Computed values

We ran r2SCAN on a C substitutional on Mg in MgO (charge state +2, C relaxed off-center) and found that its off-center displacement of C is 0.95 angstrom.